crystal, space group, case, method, remark, result
"zb-ZnS(110) with one H2S per outermost Zn, 1/3 dissociated into SH + H", -, "surface S atom (bonded to 2 H; donating an H bond to S; 1.9 Å above the adsorbate-free surface's top heavy atom) beside reacted HCl (split into Cl (on Zn) and H (on S)), at a coverage of 0.82/nm²", r²SCAN on r²SCAN+rVV10 geometries, "the surface is metastable, as it has a lower form; other products may be lower", "Bader charge of S (ground state) -0.04 e; Bader charge of S (with the core hole, counting its charge) -0.05 e"
the reaction CH2C* → CH2* + C* on Al-terminated NiAl(100), -, -, rev-vdW-DF2, not checked against measurements, reaction energy (each species adsorbed separately) -0.83 eV
α-cristobalite SiO2(101) with 4.9 single silanols per nm², -, "reaction O-BBr2* + H2O → O-BBr(OH)* + HBr (co-reactant's ligand exchange; following O-H* + BBr3 → O-BBr2* + HBr; the grafted B is bonded to one O of the surface), 1.63 nm² cell", rev-vdW-DF2//r²SCAN+rVV10, not checked against measurements, "adsorption energy before reaction (negative if bound) -1.06 eV; reaction energy (from the separated reactants to the separated products) -0.56 eV; reaction energy (from the separated reactants to the separated products, at the best site found) -0.69 eV; reaction energy (from the separated reactants to the adsorbed products, before desorption) -0.94 eV; desorption energy of the gaseous product 0.38 eV"
corundum (Al2O3), -, "F–Zn complex (F_O–Zn_Al), charge +1, spin 1/2, about C1 symmetry, nucleus: F with 2 Al at 1.89 to 1.96 Å, part of the defect, 2.72 Å from the atom with the most spin", hybrid DFT (HSE06), in a test radical the isotropic part was over 25% off the all-electron value, isotropic ¹⁹F hyperfine coupling a -14.4 MHz; axial ¹⁹F hyperfine coupling b (A∥ = a + 2b) 2.10 MHz
beta-Ga2O3, -, "Be–In complex (Be_Ga–In_Ga), charge 0, spin 1/2, on the Ga site with 4 O at a mean 1.84 Å and the Ga site with 6 O at a mean 2.00 Å, about C1 symmetry, nucleus: Be with 4 O at 1.61 to 1.84 Å, part of the defect, 1.84 Å from the atom with the most spin", hybrid DFT (HSE06), -, net p spin on the atom (in its PAW sphere) -0.005 electrons
wurtzite GaN, P63mc, "Au on Ga's site, charge +1, spin 3/2, about C3v symmetry, nucleus: Ga with 4 N at 1.94 to 1.95 Å, 5.52 Å from the atom with the most spin, mean of 3 alike", hybrid DFT (HSE06), -, quadrupole coupling eQVzz/h of ⁶⁹Ga 2.08 MHz; field-gradient asymmetry η 0.78; net spin on the atom (in its Voronoi cell) -0.001 electrons; net p spin on the atom (in its PAW sphere) -0.001 electrons
polar Pca2₁ phase of HfO2 doped with N on 3.12% of anion sites and compensated by vacancies on 1.56% of O sites, -, "(001) film, ε_biaxial = -2%, Hf32O61N2 per cell", DFT-LDA, not checked against measurements, mean static permittivity (at fixed strain) 19.8; static permittivity normal to the film (at fixed strain) 20.8; mean optical permittivity 5.26; static permittivity along the long axis a (at fixed strain) 17.8; static permittivity along b (at fixed strain) 20.8; static permittivity along the polar axis c (at fixed strain) 20.8
single Rh adatom at a square-microfacet (A-type) step on the Os(0001) surface, -, -, transition-state theory on r²SCAN+rVV10, this method missed its lab check on barriers, rate per path of hopping along the step's foot (25 °C) 1.5e-07 s⁻¹; rate per path of hopping along the step's foot (100 °C) 0.0013 s⁻¹; rate per path of hopping along the step's foot (250 °C) 41 s⁻¹; rate per path of hopping along the step's foot (400 °C) 13000 s⁻¹
SiH3SiHSiH3 on Si-terminated tetragonal MoSi2(112) with 5.6 preadsorbed I atoms per nm², -, in-plane cell area 1.24 nm², optB88-vdW//rev-vdW-DF2, "the same calculation in rev-vdW-DF2 missed its lab check on clean surfaces; the surface itself rearranges; the layer rearranges into a higher form than its reference, and a lower one may exist; the search may have missed a lower arrangement of the layer", formation energy (against SiH4(g) and H2(g)) -0.10 eV; change in adsorption energy from the clean surface (positive if weaker) 1.02 eV
"freestanding Hf0.5Zr0.5O2 membrane with (010) faces and 6 cation layers, derived from the polar oIII polymorph (Pca2_1)", -, "c the polar axis, planes alternately Hf and Zr, 2×1 in-plane supercell, bare, 2 Hf replaced by La and 1 missing O per 53 Å² cell, dopants in the middle layers", PBEsol on r²SCAN+rVV10 geometries, not checked against measurements; the doped film is only metastable, solution energy (taking up hexagonal La2O3 and giving off monoclinic HfO2) -0.030 eV per La; magnitude of the change on doping in the vacuum-level step 0.59 eV
non-crystalline In–Ga–Zn oxide with [In]:[Ga]:[Zn] = 2:3:1, -, "O atom (neighbours Ga at 1.83 Å (which has 4 O), Ga at 1.92 Å (4 O), In at 2.36 Å (6 O), Zn at 2.42 Å (5 O)), defect-free, melt-quenched sample 7, broadened by 1 eV, energy scale aligned to the experimental peak of ZnO", LAK with a full core hole on r²SCAN geometries, not checked against measurements; a learned potential made the glass, peak cross-section of the O K-edge absorption (1st of 3 peaks) 1.21 Mb; peak cross-section of the O K-edge absorption (2nd of 3 peaks) 1.26 Mb; peak cross-section of the O K-edge absorption (3rd of 3 peaks) 0.48 Mb
Mo, Im-3m, "Mn-C pair (Mn on Mo's site and interstitial C), 108-site supercell, 1.85 Å apart, sharing 4 host neighbours, C beside 5 Mo", DFT (r2SCAN), "the functionals find different magnetic states; this functional magnetizes the host in some of these cells, perhaps spuriously", magnetic moment of Mn 2.82 μB; magnetic moment of C 0.05 μB
B1 MgO, -, "B at the Mg position (B_Mg), charge +1, C3v symmetry, atom: the defect's B, with 3 O and 3 Mg as neighbours", DFT (r2SCAN), -, "single-atom (Einstein) wavenumber (stiffest axis, with all other atoms held) 1003 cm-1; single-atom (Einstein) wavenumber (middle axis, with all other atoms held) 1002 cm-1; single-atom (Einstein) wavenumber (softest axis, with all other atoms held) 645 cm-1"
RuSi, Pm-3m, "Ni migration by the vacancy mechanism, on Si's site, paired with a vacancy of Si, rich limits set by the pure elements or spontaneous vacancies, ignoring other compounds", DFT (r2SCAN), this method missed its lab check; may not be converged with the cell's size; diffusion in real samples may be far faster, activation energy of diffusion with equilibrium vacancies (Ru-rich) 3.10 eV; activation energy of diffusion with equilibrium vacancies (Si-rich) 3.37 eV
m-HfO2, -, "interstitial As atom (As_i), defect charge +3, excluding free-carrier scattering, n_def = 1×10²⁰ cm⁻³, cell with a < b < c", r²SCAN + T-matrix and Boltzmann transport, this method missed its lab check on dopants that give free carriers; the defect's scattering is probably a little low; the host's anharmonic force constants fit less well than usual, lattice thermal conductivity at 300 K (along a) 9.78 W/(m K); lattice thermal conductivity at 300 K (along b) 10.5 W/(m K); lattice thermal conductivity at 300 K (perpendicular to a and b) 8.39 W/(m K)
tellurium-doped GaAlAs2 (P-4m2) with [Te_As] = 1.4×10²¹ cm⁻³ (6.25% of that sublattice), -, "ordered alloy supercell, periodic charge-neutral doping, pristine r2SCAN lattice constants, SOC not included", DFT (r2SCAN), the same calculation in HSE06 missed its lab check, calculated change in the band gap on doping (between the host-like band edges) 0.030 eV
aqueous cleavage of the Si-O bond of Si(CH3)(OH)2-OSiH3 (a cluster model of a low-k organosilicate) by water (helped by F⁻), -, "associative attack at 1 molar etchant, with 3 more water molecules included explicitly", LC-ωPBE-D3(BJ)/SMD//B3LYP-D4, this method missed its lab check; the change with temperature is unreliable, "log10 of the Eyring rate per bond in s⁻¹ (80 °C, 1 mol/L of etchant) -2.4"
non-crystalline In–Ga–Zn oxide with [In]:[Ga]:[Zn] = 2:1:2, -, "O atom (bonded to 2 In and 1 Zn; 3.45 Å from the defect) at an O vacancy (charge 0; the missing O was bonded to 1 In, 1 Ga and 1 Zn; nearest metals Ga at 1.6 Å, In at 1.6 Å, Zn at 2.0 Å, In at 3.3 Å and Zn at 3.4 Å)", LAK on r²SCAN geometries, "such values missed their lab check; a learned potential made the glass; the sign means little, as η is near 1", quadrupole coupling C_Q of ¹⁷O -2.89 MHz
wurtzite AlN, -, "Au at the Al position (Au_Al), charge state +2, S = 1, approximately C_3v symmetry", hybrid DFT (HSE06), -, net spin on all the Al atoms 0.04 electrons; net spin on all the Au atoms 0.41 electrons; net spin on all the N atoms 1.55 electrons
near-interfacial C atom occupying one Si site in a stack of SiO2 on the polar planes of 4H-SiC, -, "amorphous SiO2 on 4H-SiC(0001) (Si face), interface no. 1, 1.3 Å from the interface into the SiO2, site with 4 O nearest neighbours", hybrid DFT (HSE06), one site in one model, "net spin moment (charge state 0) 0.00 μB; length of the C atom's shortest bond, to O (charge state 0) 1.351 Å; intrinsic atomic orbital (IAO) charge of the C atom (charge state 0) 0.78 e"
second saddle point on the path by which HF and H3O⁺ together cleave the Ge–O bond of the GeO2 model compound Ge(OGeH3)(OH)2-OGeH3 in water, -, "3 further explicit waters, etchant at 1 mol/L, its parts already together, associative path; at this point: Ge-O breaks", B3LYP-D4/C-PCM, -, Ge-O distance (bond to the leaving group) 2.947 Å; magnitude of the imaginary frequency 31 cm-1
transition structure for the gas-phase conversion of Si(OCH3)3(CH2CH2CH3) and Si(OH)(OSiH3)3 into Si(OH)(OCH3)2(CH2CH2CH3) and Si(OCH3)(OSiH3)3, -, "singlet path, step 1 of 2; second reactant: a molecular model of a lone silanol; surface modeled: silica", ωB97X-D3(BJ), -, Si-O distance (shorter bond that the reaction breaks) 1.78 Å; Si-O Mayer bond order (shorter bond that the reaction breaks) 0.72; Si-O distance (longer bond that the reaction breaks) 1.79 Å; Si-O Mayer bond order (longer bond that the reaction breaks) 0.86; Si-O distance (shorter bond that the reaction forms) 1.86 Å; Si-O Mayer bond order (shorter bond that the reaction forms) 0.64
bare rutile SnO2(110), -, "ordered monolayer of the sulfonic acid C18H38O3S (R-SO3H → RSO3* + H*, R = octadecyl, H* on a surface anion), 4.66 molecules per nm², 2 per cell", rev-vdW-DF2, sensitive to the slab's thickness; not every molecule is bonded to the surface, number of gauche bonds in the tails 0 per cell; mean number of bonds to the surface 1 per molecule; mean bond length from the molecule's O to the surface's Sn 2.16 Å
decomposition of chemisorbed or physisorbed CH3C(CH3)NCCHN to surface-bound CH3C(CH2)NCCHN and H on Co/Si-terminated CoSi2(110), -, -, RPBE//rev-vdW-DF2, -, activation barrier from the adsorbed reactant 1.33 eV
O3 Pb1 Zr1, "Pbam, no. 55", "W at the Pb position (W_Pb), 4h Wyckoff site, 8 O neighbours, mean distance 2.73 Å", DFT (r2SCAN), the spin is unsure; this charge state isn't settled, "local moment on the W atom (charge +2, in its PAW sphere) 1.62 μB; local moment on the W atom (charge -1, in its PAW sphere) 2.13 μB; local moment on the W atom (charge -2, in its PAW sphere) 1.51 μB"
bare Ir(111) surface, -, "Cu atom (in C5H7CuO2; bonded to 2 O, and to 3 Ir of the surface) of the adsorbed product of the step Cu(acac)2 → Cu(acac)* + acac*, at a coverage of 0.98/nm²", r²SCAN ΔSCF on r²SCAN+rVV10 geometries, "its lab check passed, but had no case like this; its calibration, in a metal, may not carry over; the product may have lower forms; less sure for a transition metal in a compound", "core-level Cu 2p3/2 binding energy (from the Fermi level, calibrated to one measured line) 931.64 eV"
amorphous gallium-zinc oxide (1:5 Ga:Zn), -, "O atom (neighbours Zn at 1.90 Å (which has 4 O), Zn at 1.96 Å (4 O), Zn at 1.97 Å (4 O), Zn at 2.03 Å (4 O)), defect-free, melt-quenched sample 4, broadened by 1 eV, energy scale aligned to the experimental peak of ZnO", r²SCAN with a full core hole, such values missed their lab check; a learned potential made the glass, onset of the O K-edge absorption (where the cross-section reaches 0.25 Mb) 532.04 eV; centroid of the O K-edge absorption (over 528 to 548 eV) 538.83 eV; peak energy of the O K-edge absorption (1st of 3 peaks) 534.4 eV; peak energy of the O K-edge absorption (2nd of 3 peaks) 536.4 eV; peak energy of the O K-edge absorption (3rd of 3 peaks) 538.5 eV
non-crystalline In–Ga–Zn oxide with [In]:[Ga]:[Zn] = 3:1:1, -, "O atom (bonded to 2 In and 2 Zn; to 2 In and 3 Zn without the defect; 3.54 Å from the defect) at interstitial H (charge +1; as a hydroxyl; nearest metals In at 2.4 Å, Zn at 2.5 Å, Zn at 2.6 Å, In at 2.6 Å and In at 2.6 Å)", DFT (r2SCAN), such values missed their lab check; a learned potential made the glass, quadrupole coupling C_Q of ¹⁷O 1.62 MHz; field-gradient asymmetry η 0.86
clean (2×2)-reconstructed GaN(000-1) with gallium adatoms, -, "neutral Sn atom on Ga's site, A = 1.05 nm² per surface cell", r²SCAN+rVV10, "this method missed its lab check; the polar slab has an unscreened field; the reference has a trapped carrier, so it depends on that one's depth", segregation energy from the sixth atomic layer to an adatom's place (negative if favourable) -1.33 eV; segregation energy from the sixth atomic layer to the second atomic layer (negative if favourable) -0.70 eV; segregation energy from the sixth atomic layer to the fourth atomic layer (negative if favourable) -0.20 eV
amorphous TiSi2O6, -, "reaction Ti-O + NH3 → Ti-NH2 + H-O of one molecule with one Ti-O bond, at one 1.79 Å bond picked as typical, with the attacked Ti bonded to 4 O, and the leaving O to 1 Si and 1 Ti at an angle of 129° to the bond", r²SCAN on r²SCAN+rVV10 geometries, "barely checked against measurements; a learned potential made the glass; probably about 0.2 eV too low, to judge by coupled cluster on molecules; the search is unsure in glasses with a metal; the attacked bond doesn't fully break", transition-state energy (relative to the free gas and the empty glass) 1.28 eV
alpha-quartz GeO2, P3121, "Al on Ge's site next to P on Ge's site, charge 0, C1 symmetry, local vibrational mode: the 4th highest of 12, mainly a stretch of O-P", DFT (r2SCAN), "its lab check passed, but had no case like this; may lie within the host's longitudinal optical band", harmonic wavenumber 1038 cm-1; harmonic wavenumber (¹⁸O in place of ¹⁶O at an O 1.56 Å from the defect's P) 1002 cm-1
C1 V1, "Fm-3m, no. 225", "O diffusing interstitially, at the energy minimum O displaces one C atom and sits on its lattice site", r²SCAN+rVV10 on rescaled r²SCAN geometries, "not checked against measurements; run without spin, though r2SCAN would give the crystal moments; a lower path may have been missed", migration barrier for diffusion in three dimensions (without zero-point energy) 3.91 eV; migration barrier for diffusion in three dimensions (with zero-point energy from r2SCAN) 3.92 eV